DFT results

| crystal | symmetry | case | method | remark | formation enthalpy [eV] |
|---|---|---|---|---|---|
| AsIn4P2Sb | R3m | neutral phosphorus vacancy defect (Vac_P) (site 2 of 2), 32-atom cell, from the pure elements | PET-OMat-S (machine-learned potential) | - | 2.02 |
| ordered Mg0.25Zn0.75O | P3m1 | neutral zinc vacancy defect (Vac_Zn) (site 1 of 3), 32-atom cell, from the pure elements | MACE-MPA-0 (machine-learned potential) | - | 4.43 |
| Mg5O6Zn | Cmmm | neutral zinc-on-magnesium antisite (Zn_Mg) (site 2 of 3), 24-atom cell, from the pure elements | DFT-PBEsol | - | 2.86 |
| InN2Y | P4/mmm | neutral indium-on-yttrium antisite (In_Y), 32-atom cell, from the pure elements | DFT-PBE | - | 3.86 |
| ordered Hf0.75Zr0.25O2 | P2/m | neutral lithium interstitial (Li_i), 24-atom cell, from the pure elements | TPSS | doubtful: it includes the strain energy of another functional's geometry | 0.20 |
| C3Ta2Ti | Immm | neutral hydrogen interstitial (H_i), 30-atom cell, from the pure elements | revTPSS | doubtful: it includes the strain energy of another functional's geometry | 1.96 |
| Mg2HgSeTe2 | I-4m2 | neutral Mg vacancy, under +2.4% of biaxial strain in the (001) plane (on the ordered crystal's own axes), 30-atom cell, from the pure elements | DFT-PBEsol | - | 3.82 |
| ordered GaP0.5Sb0.5 | R3m | neutral antimony self-interstitial (Sb_i), 28-atom cell, from the pure elements | DFT (LDA) | doubtful: it includes the strain energy of another functional's geometry | 2.22 |
| BiS3Sb | P-1 | neutral sulfur-on-antimony antisite (S_Sb), 30-atom cell, from the pure elements | DFT-r2SCAN | doubtful: it includes the strain energy of another functional's geometry | 1.46 |
| ordered Sn0.125Si0.875C | Pm | neutral silicon vacancy defect (Vac_Si) (site 4 of 7), 32-atom cell, from the pure elements | r²SCAN+D3(BJ) | doubtful: it includes the strain energy of another functional's geometry | 7.21 |
| CGeSi4 | P3m1 | neutral silicon-on-carbon antisite (Si_C), 24-atom cell, from the pure elements | DFT-PBEsol | - | -1.67 |
| MoS2Se2W | P-6m2 | neutral sulfur vacancy defect (Vac_S), under -1.5% of biaxial strain in the (0001) plane (on the ordered crystal's own axes), 24-atom cell, from the pure elements | PBE+D3(BJ) | - | 3.50 |
| Al3As2GaP2 | P1 | neutral phosphorus-on-arsenic antisite (P_As) (next to 2 Al and 2 Ga), 32-atom cell, from the pure elements | DFT-PBEsol | - | -0.21 |
| B2FeNi | I-4m2 | neutral iron vacancy defect (Vac_Fe), 32-atom cell, from the pure elements | DFT-r2SCAN | doubtful: it includes the strain energy of another functional's geometry | 1.52 |
| Co3O4 | Fd-3m | neutral H interstitial, 28-atom cell, O-rich | DFT-PBEsol | doubtful | 1.26 |
| AsGe2SbTe5 | P3m1 | neutral tellurium vacancy defect (Vac_Te) (next to 3 Ge and 3 Sb), 36-atom cell, from the pure elements | rev-vdW-DF2 | - | 1.85 |
| Al4As4GaP | R3m | neutral gallium-on-phosphorus antisite (Ga_P), 40-atom cell, from the pure elements | DFT-PBE | doubtful | 3.11 |
| MgO3Si | R32 | neutral magnesium-on-silicon antisite (Mg_Si), 40-atom cell, from the pure elements | DFT-PBE | - | 4.15 |
| Ga16Ni7Ti6 | Fm-3m | neutral nickel vacancy defect (Vac_Ni) (site 1 of 2), 29-atom cell, from the pure elements | MACE-MPA-0 (machine-learned potential) | - | 0.84 |
| fluorite-type NiSi2 | - | neutral silicon self-interstitial (Si_i), 24-atom cell, Si-rich | optB88-vdW | doubtful: it includes the strain energy of another functional's geometry | 5.59 |
| AsGaInSb | Pm | neutral gallium-on-indium antisite (Ga_In) (site 2 of 2), 32-atom cell, from the pure elements | MS2 | doubtful: it includes the strain energy of another functional's geometry | 0.01 |
| F4FeNi | Cmmm | neutral hydrogen interstitial (H_i), 24-atom cell, from the pure elements | DFT-PBE | - | 1.55 |
| CuAu-ordered In0.5Ga0.5Sb | - | neutral lithium interstitial (Li_i), 32-atom cell, from the pure elements | DFT-PBEsol | - | -0.56 |
| ordered Ga0.125Al0.875N | Pm | neutral nitrogen vacancy defect (Vac_N) (site 1 of 8), 32-atom cell, from the pure elements | DFT-r2SCAN | doubtful: it includes the strain energy of another functional's geometry | 6.86 |